Relaxed structures from a DFT study of interstitial O near the interface of amorphous ZrO2 on amorphous Al2O3

They can include metastable forms and reference structures, such as a clean host or a free molecule. Learned potentials proposed many of the starting structures, and made any amorphous part.

A periodic cell (Al104O317Zr80, charge -1, net moment 1 μB), relaxed in HSE06:
501
Lattice="11 11 0 -11 11 0 0 0 23.5601" pbc="T T T"
O 0.719 4.515 0.124
Zr 0.031 6.567 0.121
Al 3.261 7.154 0.094
O 0.698 15.46 0.162
Zr 0.042 17.504 0.266
Zr 1.178 20.482 0.29
O 6.929 7.231 0.448
Zr 1.099 9.475 0.401
Zr -6.382 13.205 0.417
O 3.982 16.294 0.403
O -1.381 3.066 0.498
O 3.734 5.44 0.547
O -3.878 7.249 0.453
O -8.662 11.175 0.462
Zr 4.637 13.294 0.458
O -1.401 14.043 0.541
O 2.308 11.135 0.592
Zr -2.887 12.766 0.766
Zr 8.125 12.76 0.773
O -0.893 8.27 1.045
Zr -2.935 8.876 1.036
Zr -6.53 9.96 0.996
Zr 4.423 10.019 1.04
Zr 7.913 8.872 1.087
O -1.224 19.028 1.106
O 1.645 7.566 1.226
O 8.527 10.9 1.334
O -6.684 7.665 1.386
O 4.347 7.793 1.434
O -2.459 10.922 1.419
O 1.285 18.721 1.529
O 0.892 1.969 1.621
O -3.567 4.992 1.572
O -3.578 16.008 1.552
O -4.716 9.727 1.713
O 0.869 12.903 1.692
Zr 5.376 5.809 1.848
O 6.223 9.833 1.791
Zr -5.637 5.712 1.924
O -6.653 11.999 1.97
O 4.28 12.098 2.001
O -6.007 14.632 1.965
Zr 0.011 3.829 2.139
O -0.766 5.849 2.091
O 5.001 14.651 2.075
O -0.8 16.649 2.105
Zr -0.012 14.749 2.212
O 0.553 21.028 2.212
O 0.737 9.815 2.382
O -7.85 9.778 2.535
O 6.902 12.623 2.457
O -4.038 12.619 2.584
O 3.305 9.872 2.717
Zr -8.973 11.598 2.712
Zr 2.073 11.577 2.804
Zr -0.357 19.265 2.948
O 1.598 4.316 3.096
Zr -0.305 8.029 3.064
O -2.499 8.931 3.102
O 8.459 9.045 3.127
O 1.621 15.284 3.113
Zr 2.954 18.843 3.181
O 6.723 6.752 3.299
Zr 3.046 7.925 3.274
Zr -3.569 10.769 3.328
Zr -2.671 16.364 3.337
Zr -2.699 5.343 3.378
O 3.99 6.13 3.376
O -4.324 6.686 3.379
Zr 7.369 10.841 3.419
O 3.908 17.057 3.363
O -1.5 3.6 3.543
Zr 5.189 13.321 3.619
Zr -5.84 13.397 3.583
O -1.515 14.565 3.631
O 1.328 7.057 3.837
O 1.199 18.108 3.963
O -7.726 12.583 4.068
O 9.057 11.731 4.165
O 3.303 12.547 4.172
O 6.983 14.948 4.226
O -4.04 14.978 4.197
O -2.041 11.648 4.338
O -1.558 18.003 4.302
O -1.586 6.939 4.381
O -10.034 11.752 4.434
O 6.077 9.614 4.483
O -4.844 9.661 4.491
O 0.975 11.712 4.503
Zr 2.666 5.012 4.607
Zr 2.734 15.846 4.627
O -6.594 14.917 4.682
Zr 7.494 8 4.842
O 4.463 14.832 4.788
Zr -3.515 7.951 4.894
O -0.031 8.945 4.945
O -0.046 20.067 4.86
O -7.48 8.431 4.993
O 6.559 12.394 4.955
Zr 8.37 13.506 4.997
Zr -2.686 13.52 5.064
O 3.501 8.402 5.161
O -4.615 12.614 5.227
Zr 10.36 10.856 5.528
Zr -0.584 10.802 5.565
O 1.836 3.421 5.662
O 8.522 9.624 5.713
O 1.776 14.345 5.679
O -3.484 17.059 5.685
O -3.477 6.012 5.771
O -2.373 9.449 5.78
Zr 0.153 18.165 5.771
Zr -8.693 12.406 5.921
Zr 2.35 12.387 6.034
Zr -5.157 15.77 5.958
O 1.575 5.963 6.14
Zr -0.14 7.166 6.123
Zr -6.227 9.462 6.125
Zr 5.89 15.718 6.063
O 1.737 16.871 6.123
Zr 4.814 9.469 6.189
O -0.998 1.92 6.278
O -0.792 5.163 6.294
O -6.886 11.415 6.267
O -0.964 12.973 6.29
O 4.131 5.898 6.426
O 4.189 11.445 6.393
O -0.738 16.452 6.492
O 4.246 16.901 6.532
O 6.481 8.332 6.624
O -4.518 8.362 6.646
O -3.255 3.469 6.684
O -9.729 10.87 6.75
O -3.199 14.607 6.684
O 1.289 10.868 6.815
Zr 0.746 4.138 7.22
O -6.106 14.3 7.176
O 4.961 14.213 7.286
Zr 0.75 15.144 7.254
Zr -5.289 12.44 7.41
O 1.079 19.049 7.367
O 1.094 8.124 7.459
Zr -2.55 16.427 7.54
Zr -2.466 5.221 7.566
Zr 2.872 6.919 7.639
Zr -3.206 9.754 7.587
O -1.072 10.519 7.636
O 9.928 10.455 7.588
O -3.229 11.858 7.584
O -1.55 7.235 7.716
Zr 7.862 9.556 7.653
O 7.763 11.782 7.699
Zr 5.741 12.351 7.69
Zr 2.92 17.873 7.717
O 1.548 2.32 7.897
O -7.245 8.745 7.909
O -5.199 10.391 7.906
O -4.606 16.346 7.946
O -2.081 18.578 7.892
O -4.517 5.235 8.041
O 3.742 8.739 7.98
O 5.831 10.287 8.038
O 1.642 13.354 7.973
Zr -1.461 1.58 8.267
Zr -1.433 12.652 8.261
O -0.988 3.73 8.426
Zr 0.73 20.852 8.409
O 1.554 5.474 8.52
Zr 0.742 9.891 8.504
O -0.913 14.733 8.452
O 1.613 16.427 8.543
O -7.028 12.015 8.867
O 3.983 11.984 9.016
Zr -5.903 15.25 9.01
Zr 5.152 15.184 9.112
O -4.853 13.438 9.204
O 4.082 6.077 9.441
O 6.159 13.373 9.402
O -0.012 0.72 9.527
O -2.653 9.26 9.461
Zr -6.695 10.07 9.509
O 4.149 17.035 9.477
O -2.4 5.57 9.596
O 8.422 9.498 9.647
Zr 4.293 10.009 9.602
O 0.051 11.804 9.554
O -2.384 16.597 9.562
O 3.22 3.645 9.724
O -8.815 10.428 9.755
Zr -8.768 12.775 9.752
O 3.255 14.631 9.813
Zr -1.541 7.433 9.932
O 2.173 10.415 9.878
Zr 2.245 12.801 9.883
O 0.043 8.705 10.04
Zr -1.605 18.52 9.956
O 0.068 19.694 10.004
O -2.034 2.179 10.129
O -2.054 13.2 10.116
O -5.244 8.546 10.159
O 5.765 8.503 10.213
O 2.34 18.417 10.211
O 2.269 7.394 10.347
Zr 2.155 5.332 10.461
Zr 2.203 16.335 10.493
O 0.831 3.751 10.638
Zr -1.4 4.056 10.635
Zr -1.372 15.109 10.619
O -5.174 10.989 10.662
O 0.892 14.764 10.73
O 5.713 10.957 10.824
O -5.404 15.075 11.048
O -0.392 6.075 11.118
Zr -6.532 7.327 11.089
Zr 4.46 7.269 11.125
Zr -5.399 12.924 11.089
O -0.408 17.097 11.112
Zr -3.721 9.657 11.182
Zr 7.234 9.683 11.248
O 5.548 15.023 11.172
Zr 5.539 12.89 11.339
O -7.36 9.161 11.421
O -7.312 12.626 11.424
Zr -0.864 0.874 11.483
O 3.649 9.094 11.491
Zr -0.814 11.914 11.477
Zr 1.54 19.979 11.513
O -2.565 7.892 11.591
Zr 1.533 8.942 11.591
O 3.62 12.667 11.631
O -2.627 18.875 11.609
O 1.276 1.454 11.721
O -2.78 11.367 11.927
O 1.242 12.49 11.896
O 8.144 11.422 11.972
O -2.793 4.428 12.141
O -2.761 15.519 12.127
O 3.244 5.864 12.207
O -4.837 6.598 12.173
O 6.133 6.569 12.242
O -0.849 13.808 12.234
O 3.21 16.99 12.212
O -0.815 2.754 12.267
Al -4.494 4.875 12.293
O -0.1 10.101 12.259
Al -4.482 15.841 12.277
O -0.061 21.125 12.268
Al 0.887 3.183 12.353
Al 0.853 14.245 12.474
Al -0.239 6.27 12.887
Al -8.278 12.228 12.882
O -4.531 13.158 12.909
Al -0.245 17.335 12.875
O 1.114 18.529 12.95
O 1.119 7.447 13.044
Al -3.461 7.376 13.1
O -4.065 9.132 13.137
Al 2.654 12.265 13.116
Al -3.476 18.362 13.137
O 0.682 4.782 13.222
O 6.972 9.111 13.208
O 6.313 12.996 13.155
O 0.61 15.843 13.296
O 2.048 10.412 13.382
O -8.9 10.504 13.39
O 2.2 2.881 13.543
Al -2.875 12.399 13.503
Al 8.005 12.31 13.595
O -1.933 6.309 13.656
O 2.119 13.956 13.749
O -1.916 17.368 13.703
Al 2.738 6.539 13.805
O -6.752 11.671 13.785
O 9.792 11.734 13.835
O -1.132 11.812 13.781
Al 2.701 17.698 13.821
O -4.419 4.685 14.04
Al 0.274 10.642 14.009
O 4.099 11.596 14.025
O -4.375 15.647 14.044
Al 0.306 21.669 14.048
Al -2.644 4.536 14.123
O 3.572 8.117 14.096
O -7.428 8.259 14.117
Al -2.589 15.603 14.113
O -2.394 2.806 14.448
Al 3.485 9.911 14.41
Al -7.418 10.062 14.41
Al -5.381 12.56 14.374
O -2.294 13.886 14.411
O 4.312 16.935 14.649
O 4.365 5.847 14.712
O -3.972 11.506 14.669
Al 1.499 4.046 14.833
Al -4.131 9.737 14.81
O 7.04 11.394 14.83
Al 5.495 12.364 14.765
O -4.225 7.338 14.865
O 6.767 7.326 14.932
Al 6.861 9.632 14.887
Al 1.525 15.25 14.957
O 0.818 1.175 15.092
Al -0.817 2.088 15.066
Al -0.748 13.126 15.096
Al 4.905 7.516 15.201
Al -6.088 7.582 15.173
O 0.847 12.085 15.165
O 1.787 17.067 15.23
O 1.924 5.79 15.253
Al -5.579 15.623 15.313
Al 5.335 15.688 15.28
O -5.799 9.54 15.427
O 5.162 9.463 15.413
O -0.158 9.594 15.389
O -0.18 20.611 15.386
O -0.192 3.779 15.466
O -5.778 13.838 15.542
O 5.118 13.95 15.512
O -0.105 14.794 15.624
O -2.75 9.193 15.759
O -2.621 5.141 15.939
O 8.241 9.128 15.865
O -7.929 10.817 15.937
Al -2.782 7.302 16.003
O 2.829 10.279 16.007
O -2.579 16.212 15.978
Al -2.785 18.272 16.097
O 2.362 3.173 16.171
O -1.008 6.951 16.186
Al -8.842 12.322 16.221
O -1.559 12.208 16.35
O -1.018 18.057 16.394
Al 9.338 10.377 16.541
O 9.576 12.184 16.474
O 2.519 15.149 16.523
Al -0.817 5.098 16.57
Al 0.042 8.291 16.576
Al -1.616 10.37 16.592
Al 1.587 11.388 16.615
Al -0.777 16.182 16.676
Al 0.102 19.401 16.661
O 5.111 11.822 16.804
O -6.533 7.354 16.851
O 4.395 7.429 16.886
Al 2.16 6.179 16.992
Al 4.348 10.219 17.046
Al -6.624 10.319 17.148
O -5.157 15.882 17.071
O 5.809 15.899 17.067
Al 2.203 17.011 17.061
Al 5.37 13.496 17.225
O 1.62 7.871 17.313
Al -5.524 13.442 17.316
O 1.658 18.845 17.326
O -5.72 11.773 17.408
Al -3.398 4.609 17.484
O 0.624 5.471 17.537
O 7.138 13.792 17.535
Al -3.369 15.655 17.527
O -3.543 7.157 17.621
O -3.784 13.849 17.553
O 0.189 10.845 17.651
Al -2.531 12.636 17.712
Al 8.445 12.626 17.718
O 0.609 16.565 17.706
O -3.611 18.144 17.711
O -0.969 9.144 17.808
O 8.006 10.935 17.827
O 2.343 12.466 17.785
O -0.618 20.667 17.808
O -2.904 10.933 17.859
O -8.577 12.529 17.933
Al 2.499 3.363 17.964
O -1.498 4.27 18.047
Al -5.26 7.669 17.965
Al 5.669 7.677 18.031
Al 2.429 14.208 18
O 3.15 5.181 18.053
O -1.499 15.353 18.125
O -5.406 9.387 18.175
O 5.589 9.444 18.171
O -8.014 10.068 18.358
O 3.021 10.1 18.421
O 4.28 14.224 18.492
Al 4.861 5.005 18.616
O -6.649 14.175 18.565
Al 4.906 16.068 18.647
O 3.174 16.575 18.7
Al 2.147 8.652 18.829
Al 2.14 19.642 18.811
Al -4.047 10.195 18.919
Al 6.977 10.161 18.968
O 1.125 3.551 19.134
O -3.392 5.079 19.232
Al 0.092 5.07 19.238
O 1.09 14.524 19.166
O -1.897 1.998 19.284
Al -0.235 10.453 19.342
O -1.886 13.029 19.283
O -3.419 16.098 19.285
Al 0.063 16.064 19.341
O -5.469 6.645 19.351
O 5.304 6.603 19.364
Al -2.965 6.91 19.421
Al -8.339 11.484 19.427
Al -0.307 21.328 19.428
Al 2.671 11.474 19.522
Al -2.978 17.892 19.509
O -1.218 6.732 19.6
Al -2.21 3.779 19.732
O -3.311 8.783 19.688
O 0.669 8.986 19.747
O 7.641 8.755 19.759
O -10.166 11.601 19.75
Al -2.238 14.781 19.767
O -1.25 17.806 19.784
O 0.694 19.938 19.849
O 0.933 11.6 20.013
O 1.139 6.24 20.144
O 3.064 18.917 20.09
O 3.034 7.945 20.157
O -4.298 11.384 20.27
O 6.671 11.397 20.259
O 2.786 13.061 20.331
Al 0.964 2.291 20.363
O -8.285 12.986 20.449
O -5.705 15.426 20.419
O 5.323 15.45 20.381
O 1.07 17.169 20.377
Al 0.008 7.557 20.533
O -1.531 10.761 20.503
Al 1.008 13.317 20.46
Al 2.825 17.143 20.463
O 9.422 10.716 20.57
Al -7.067 14.208 20.566
Al 3.975 14.268 20.572
O -0.787 4.199 20.719
O -7.26 10.611 20.729
Al -2.739 12.241 20.677
Al 8.252 12.234 20.685
Al 0.041 18.547 20.713
O 3.735 10.651 20.801
O -0.818 15.167 20.772
Al 2.688 6.323 21
O -3.239 13.974 21.003
O 7.801 13.983 20.996
Al -5.159 6.064 21.11
Al 5.68 6.048 21.174
O -3.607 6.929 21.198
O -3.751 17.894 21.232
O 2.962 4.534 21.337
Al -7.02 8.846 21.303
Al -3.728 8.662 21.397
Al 3.941 8.877 21.397
Al -5.736 11.255 21.416
O 2.957 15.533 21.35
Al 7.2 8.625 21.471
Al 5.264 11.291 21.469
O -5.325 9.334 21.64
O -5.981 13.2 21.573
O 5.046 13.24 21.568
O 5.639 9.367 21.712
O -6.592 6.923 21.795
Al -4.666 14.421 21.819
Al 6.386 14.424 21.831
O 4.301 6.958 21.923
O 0.435 2.408 22.076
O 0.461 13.417 22.146
O 0.013 8.041 22.244
Al -1.448 10.605 22.253
Al 9.477 10.58 22.342
O 0.11 19.099 22.417
Al -0.668 3.842 22.544
O -4.545 5.041 22.5
O -2.501 11.997 22.452
O 8.434 11.986 22.451
O 1.937 6.362 22.646
O -2.602 9.308 22.587
O 8.346 9.256 22.63
Al -0.68 14.846 22.596
O -4.664 16.015 22.577
O -1.579 5.478 22.941
O -7.814 8.869 23.01
O 3.094 8.937 23.044
O -1.607 16.489 22.96
O 1.988 17.357 22.974
O 0.039 21.922 23.037
Al 2.49 4.564 23.108
O 0.042 10.935 23.079
Al 2.484 15.58 23.11
O -5.898 11.314 23.196
O 5.074 11.393 23.242
O 2.772 2.796 23.418
O 2.764 13.782 23.445
Al 3.572 18.022 23.404
Al 1.277 1.557 23.451
Al -3.249 5.696 23.486
Al 1.281 12.543 23.527
O -4.447 13.646 23.475
O 6.568 13.707 23.485
Al -3.298 16.729 23.462

A periodic cell (Al104O317Zr80, charge -2), relaxed in HSE06:
501
Lattice="11 11 0 -11 11 0 0 0 23.5601" pbc="T T T"
O 0.724 4.515 0.123
Zr 0.041 6.562 0.129
Al 3.276 7.158 0.062
O 0.69 15.442 0.151
Zr 0.031 17.489 0.274
Zr 1.167 20.487 0.282
O 6.906 7.232 0.442
Zr 1.096 9.463 0.381
O -8.672 11.183 0.449
Zr -6.377 13.227 0.412
Zr 4.637 13.284 0.449
O 3.986 16.292 0.399
O -1.384 3.068 0.508
O 3.75 5.447 0.525
O -3.877 7.255 0.464
O -1.401 14.027 0.527
O 2.313 11.126 0.583
Zr -2.884 12.745 0.733
Zr 8.115 12.767 0.762
Zr -2.922 8.886 1.015
Zr -6.53 9.967 0.981
Zr 4.414 10.017 1.025
O -0.899 8.264 1.054
Zr 7.899 8.869 1.09
O -1.251 19.003 1.12
O 1.642 7.563 1.239
O 8.509 10.903 1.328
O -6.689 7.666 1.382
O 4.344 7.797 1.418
O -2.452 10.92 1.428
O -3.574 16.019 1.534
O 1.265 18.732 1.536
O 0.902 1.978 1.622
O -3.571 4.995 1.574
O -4.717 9.735 1.695
O 0.865 12.886 1.671
Zr 5.383 5.821 1.829
O 6.211 9.823 1.798
Zr -5.639 5.71 1.921
O -6.668 12.014 1.961
O 4.272 12.095 1.996
O -6 14.643 1.963
Zr 0.012 3.833 2.143
O -0.766 5.843 2.102
O 4.995 14.651 2.072
O -0.803 16.62 2.097
Zr -0.017 14.723 2.2
O 0.544 21.041 2.209
O 0.737 9.815 2.375
O 6.892 12.629 2.447
O -7.853 9.782 2.52
O -4.047 12.614 2.568
O 3.307 9.87 2.712
Zr -8.966 11.603 2.707
Zr 2.069 11.569 2.792
Zr -0.357 19.282 2.947
O 1.6 4.32 3.101
Zr -0.305 8.032 3.063
O -2.507 8.929 3.097
O 8.461 9.058 3.129
O 1.618 15.267 3.102
Zr 2.95 18.847 3.174
O 6.736 6.758 3.29
Zr 3.04 7.923 3.257
Zr -3.568 10.77 3.315
Zr -2.666 16.362 3.316
Zr -2.698 5.346 3.377
O 3.992 6.135 3.364
O -4.33 6.681 3.388
Zr 7.362 10.849 3.409
O 3.898 17.058 3.357
O -1.499 3.6 3.548
Zr 5.182 13.325 3.615
Zr -5.834 13.404 3.576
O -1.514 14.554 3.624
O 1.327 7.058 3.846
O 1.2 18.104 3.961
O -7.72 12.59 4.067
O 9.053 11.73 4.168
O 3.3 12.546 4.168
O -4.033 14.981 4.19
O 6.985 14.953 4.231
O -2.047 11.648 4.339
O -1.554 18.003 4.294
O -1.588 6.944 4.382
O -10.027 11.755 4.431
O 6.087 9.622 4.487
O -4.843 9.664 4.486
O 0.973 11.709 4.498
Zr 2.672 5.02 4.605
Zr 2.724 15.843 4.613
O -6.588 14.924 4.682
Zr 7.502 8.001 4.838
O 4.46 14.839 4.788
Zr -3.513 7.954 4.889
O -0.029 8.949 4.946
O 6.557 12.399 4.947
O -0.035 20.069 4.862
O -7.478 8.444 4.979
Zr 8.368 13.509 4.999
O 3.509 8.408 5.147
Zr -2.683 13.521 5.062
O -4.615 12.625 5.227
Zr 10.364 10.859 5.527
Zr -0.586 10.805 5.568
O 1.843 3.428 5.664
O 8.538 9.612 5.718
O 1.773 14.341 5.675
O -3.484 17.064 5.689
O -3.475 6.018 5.781
O -2.37 9.451 5.784
Zr 0.157 18.161 5.768
Zr -8.688 12.413 5.917
Zr 2.349 12.381 6.029
Zr -5.149 15.769 5.959
O 1.588 5.969 6.146
Zr -0.13 7.173 6.124
Zr -6.224 9.466 6.12
Zr 5.891 15.725 6.069
O 1.744 16.868 6.122
Zr 4.817 9.469 6.184
O -0.992 1.921 6.275
O -0.779 5.174 6.297
O -6.881 11.42 6.264
O -0.966 12.965 6.295
O 4.145 5.905 6.431
O 4.19 11.444 6.394
O -0.732 16.442 6.491
O 4.258 16.914 6.543
O 6.486 8.335 6.622
O -4.517 8.366 6.643
O -3.241 3.474 6.686
O -9.721 10.875 6.748
O -3.199 14.61 6.682
O 1.287 10.867 6.816
Zr 0.76 4.149 7.226
O -6.1 14.307 7.185
O 4.97 14.215 7.288
Zr 0.755 15.134 7.254
Zr -5.285 12.443 7.412
O 1.08 19.049 7.365
O 1.104 8.125 7.467
Zr -2.546 16.428 7.539
Zr -2.457 5.232 7.567
Zr 2.887 6.921 7.644
Zr 7.867 9.559 7.65
Zr -3.203 9.751 7.59
O -1.067 10.516 7.645
O 9.936 10.46 7.586
O -3.227 11.855 7.588
O -1.54 7.246 7.721
O 7.768 11.785 7.698
Zr 5.741 12.35 7.699
Zr 2.922 17.873 7.726
O 1.561 2.329 7.899
O -7.246 8.75 7.905
O -5.197 10.392 7.902
O -2.069 18.566 7.885
O -4.509 5.231 8.05
O 3.752 8.741 7.98
O 5.84 10.286 8.039
O 1.651 13.347 7.973
O -4.597 16.349 7.952
Zr -1.456 1.59 8.264
Zr -1.428 12.64 8.27
O -0.974 3.742 8.423
Zr 0.739 20.859 8.406
O 1.576 5.479 8.527
Zr 0.752 9.889 8.512
O -0.9 14.712 8.458
O 1.61 16.423 8.543
O -7.022 12.016 8.861
O 3.998 11.984 9.022
Zr -5.889 15.256 9.022
Zr 5.156 15.181 9.12
O -4.846 13.44 9.208
O 6.165 13.371 9.409
O -0.004 0.726 9.521
O 4.1 6.084 9.461
O -2.65 9.262 9.469
Zr -6.688 10.069 9.507
O 4.152 17.034 9.476
O -2.388 5.583 9.597
O 8.439 9.484 9.635
Zr 4.306 10.011 9.606
O 0.054 11.797 9.57
O -2.363 16.581 9.563
O 3.235 3.648 9.735
O -8.808 10.432 9.754
Zr -8.749 12.783 9.75
O 3.255 14.635 9.814
Zr -1.536 7.444 9.949
O 2.185 10.424 9.874
Zr 2.247 12.799 9.892
Zr -1.578 18.505 9.941
O 0.081 19.696 10.001
O -2.021 2.196 10.125
O 0.048 8.721 10.059
O -2.056 13.183 10.126
O -5.242 8.547 10.152
O 5.779 8.502 10.225
O 2.345 18.417 10.201
O 2.285 7.405 10.364
Zr 2.175 5.345 10.474
Zr 2.187 16.331 10.496
O 0.84 3.774 10.64
Zr -1.383 4.073 10.639
O -5.157 10.997 10.65
Zr -1.361 15.082 10.622
O 0.901 14.727 10.737
O 5.736 10.953 10.827
O -0.391 6.098 11.133
Zr -6.527 7.32 11.085
Zr -5.373 12.928 11.1
O -5.379 15.073 11.059
O -0.361 17.07 11.093
Zr 4.473 7.281 11.154
Zr -3.723 9.656 11.186
Zr 7.263 9.679 11.241
O 5.559 15.018 11.176
Zr 5.541 12.883 11.348
O -7.353 9.16 11.414
O -7.285 12.624 11.428
Zr -0.848 0.889 11.476
O 3.664 9.115 11.493
Zr -0.796 11.887 11.501
Zr 1.548 19.984 11.51
O -2.567 7.903 11.612
Zr 1.545 8.949 11.621
O 3.616 12.668 11.628
O -2.593 18.853 11.589
O 1.296 1.473 11.714
O 1.249 12.465 11.909
O -2.759 11.347 11.966
O 8.169 11.426 11.956
O -2.77 4.452 12.142
O -2.738 15.492 12.14
O 3.263 5.857 12.211
O -4.834 6.588 12.161
O 6.166 6.566 12.245
O -0.848 13.783 12.249
O 3.207 16.984 12.199
O -0.8 2.768 12.262
Al -4.477 4.868 12.295
O -0.093 10.093 12.307
Al -4.456 15.837 12.291
O -0.049 21.138 12.259
Al 0.902 3.201 12.353
Al 0.858 14.218 12.488
Al -0.221 6.29 12.904
Al -8.263 12.245 12.886
O -4.503 13.153 12.922
Al -0.223 17.315 12.862
O 1.118 18.524 12.936
O 1.148 7.455 13.047
Al -3.479 7.375 13.117
O -4.134 9.123 13.121
Al 2.667 12.243 13.127
O 6.343 13.007 13.146
Al -3.424 18.345 13.129
O 0.693 4.795 13.221
O 7.058 9.102 13.197
O 0.631 15.825 13.293
O 2.065 10.391 13.414
O -8.891 10.515 13.373
O 2.218 2.901 13.538
Al -2.847 12.399 13.533
Al 8.032 12.335 13.578
O -1.91 6.331 13.68
O -1.879 17.343 13.688
Al 2.781 6.534 13.823
O -6.746 11.677 13.803
O -1.113 11.817 13.842
O 9.811 11.763 13.821
O 2.122 13.929 13.764
Al 2.698 17.688 13.809
O -4.395 4.691 14.041
O 3.641 8.109 14.043
Al -10.683 10.697 14.038
O 4.151 11.591 13.982
Al -2.618 4.568 14.136
O -7.438 8.25 14.104
Al 0.264 10.614 14.082
O -4.344 15.632 14.054
Al -2.561 15.576 14.142
O -2.379 2.833 14.446
Al 3.564 9.899 14.379
Al -7.434 10.059 14.411
Al -5.373 12.571 14.384
O -2.27 13.855 14.497
O 4.306 16.918 14.624
O 4.404 5.853 14.685
O -3.966 11.505 14.689
Al 1.501 4.065 14.841
Al -4.207 9.74 14.78
O 7.098 11.4 14.807
Al 5.529 12.349 14.783
O -4.248 7.307 14.859
O 6.835 7.306 14.912
Al 6.939 9.643 14.866
Al 1.55 15.241 14.964
O 0.829 1.21 15.067
Al -0.803 2.128 15.061
Al 4.972 7.523 15.168
Al -6.101 7.561 15.164
O 0.902 12.031 15.219
Al -0.694 13.078 15.181
O 1.788 17.065 15.223
O 1.956 5.788 15.258
O 5.25 9.453 15.347
Al -5.561 15.633 15.315
Al 5.345 15.69 15.269
O -5.849 9.538 15.427
O -0.318 9.64 15.44
O -0.155 20.636 15.377
O -0.2 3.831 15.47
O -5.777 13.854 15.537
O 5.13 13.955 15.49
O -0.07 14.771 15.645
O -2.868 9.164 15.726
O -2.602 5.205 15.944
O 8.284 9.13 15.883
O -7.981 10.805 15.93
Al -2.77 7.316 16.03
O 2.99 10.26 15.989
O -2.544 16.21 15.973
Al -2.739 18.268 16.089
O 2.359 3.178 16.171
Al -8.853 12.335 16.226
O -0.998 7.075 16.349
O -0.977 18.06 16.368
Al 9.376 10.398 16.546
O -1.391 12.148 16.524
O 9.611 12.21 16.468
O 2.555 15.165 16.517
Al -0.813 5.194 16.59
Al -1.835 10.34 16.567
Al 1.737 11.319 16.62
Al 0.13 19.412 16.64
O 5.211 11.833 16.736
Al -0.748 16.18 16.677
O -6.568 7.316 16.838
O 4.481 7.442 16.845
Al 0.014 8.561 16.844
Al 2.12 6.197 17.01
Al 4.482 10.209 17.031
Al -6.686 10.33 17.15
O -5.157 15.905 17.072
O 5.812 15.891 17.059
Al 2.235 17.022 17.054
Al 5.404 13.513 17.204
O 1.618 7.841 17.348
Al -5.542 13.462 17.316
O 1.674 18.852 17.323
O -5.838 11.81 17.401
Al -3.388 4.646 17.486
O 7.172 13.814 17.52
O -3.795 13.889 17.524
Al -3.365 15.71 17.538
O 0.636 5.428 17.558
O -3.593 7.152 17.625
O 0.943 10.205 17.709
O -3.176 11.036 17.704
Al -2.568 12.662 17.7
Al 8.487 12.659 17.717
O 0.634 16.578 17.702
O -3.548 18.073 17.709
O 8.083 10.959 17.85
O 2.415 12.483 17.751
O -0.578 20.672 17.802
O -1.228 9.376 17.913
O -8.625 12.545 17.94
Al 2.467 3.387 17.965
Al -5.304 7.665 17.965
Al 5.731 7.661 18.002
Al 2.454 14.219 17.994
O -1.515 4.31 18.057
O 3.141 5.199 18.053
O 5.768 9.42 18.069
O -1.491 15.381 18.13
O -5.482 9.385 18.168
O -8.065 10.083 18.362
O 3.344 10.137 18.487
O 4.314 14.216 18.487
Al 4.843 5.027 18.605
O -6.67 14.191 18.564
Al 2.094 8.876 18.722
Al 4.919 16.045 18.652
O 3.182 16.548 18.706
Al 2.115 19.647 18.82
Al -4.114 10.214 18.891
Al 7.056 10.155 18.972
O 1.083 14.526 19.129
O 1.105 3.547 19.155
O -3.424 5.097 19.241
Al -0.253 10.346 19.169
O -1.884 2.023 19.296
Al 0.069 5.062 19.252
O -1.922 13.034 19.263
O -3.413 16.088 19.316
Al 0.073 16.069 19.332
O -5.506 6.64 19.354
O 5.329 6.617 19.35
Al -2.977 6.947 19.409
Al -8.358 11.5 19.428
Al -0.313 21.326 19.434
Al 2.676 11.503 19.458
Al -2.959 17.872 19.536
O -1.244 6.736 19.624
Al -2.238 3.8 19.739
O -3.389 8.808 19.672
O 7.681 8.732 19.769
O 0.639 8.962 19.812
O -10.178 11.597 19.778
O 0.873 11.622 19.832
Al -2.234 14.777 19.768
O -1.234 17.778 19.801
O 0.678 19.932 19.868
O 2.968 7.999 20.098
O 3.061 18.924 20.082
O 1.093 6.195 20.197
O -4.321 11.391 20.265
O 6.666 11.389 20.25
O 2.748 13.074 20.307
Al 0.953 2.29 20.376
O -1.526 10.776 20.437
Al 0.957 13.295 20.402
O -5.702 15.432 20.402
O 5.307 15.444 20.402
O 1.086 17.167 20.38
O -8.292 12.992 20.458
Al -7.074 14.223 20.549
Al 2.842 17.143 20.454
Al 0.002 7.542 20.553
O 9.399 10.715 20.56
Al 3.947 14.263 20.586
O -0.82 4.19 20.738
O -7.267 10.617 20.723
Al -2.737 12.223 20.66
Al 8.238 12.248 20.676
Al 0.047 18.532 20.729
O -0.8 15.146 20.761
O 3.651 10.705 20.881
Al 2.669 6.367 20.957
O -3.221 13.967 21.022
O 7.754 13.981 20.972
Al -5.163 6.073 21.104
Al 5.664 6.055 21.159
O -3.625 6.955 21.191
O 2.969 4.557 21.316
Al -7.032 8.855 21.301
Al 3.877 8.911 21.34
O -3.755 17.891 21.254
Al -3.749 8.687 21.387
Al -5.751 11.272 21.414
O 2.949 15.54 21.36
Al 7.171 8.626 21.465
Al 5.236 11.284 21.459
O 5.601 9.367 21.646
O -5.987 13.214 21.564
O 5.018 13.238 21.581
O -5.345 9.345 21.674
O -6.609 6.921 21.789
Al -4.665 14.426 21.801
Al 6.356 14.439 21.821
O 4.277 6.974 21.879
O 0.432 2.408 22.089
O 0.46 13.392 22.117
Al -1.415 10.584 22.172
O 0.013 8.037 22.278
Al 9.453 10.581 22.333
O -2.49 11.965 22.436
O 8.435 12.004 22.442
O 0.097 19.082 22.43
O -4.541 5.055 22.496
Al -0.672 3.846 22.55
O 1.943 6.369 22.642
O -2.588 9.306 22.562
O 8.309 9.267 22.632
Al -0.676 14.826 22.58
O -4.687 16.016 22.571
O -1.611 16.479 22.947
O -1.579 5.482 22.954
O -7.828 8.87 23.006
O 3.083 8.934 23.037
O 0.053 10.92 23.046
O 1.979 17.352 23.009
O 0.017 21.897 23.029
Al 2.496 4.584 23.078
Al 2.479 15.575 23.113
O -5.908 11.335 23.194
O 5.112 11.384 23.246
O 2.777 2.814 23.408
O 2.763 13.777 23.443
Al -3.308 16.739 23.431
Al 3.567 18.02 23.403
Al 1.299 1.585 23.453
Al -3.25 5.705 23.488
Al 1.285 12.527 23.499
O -4.443 13.646 23.462
O 6.562 13.724 23.478
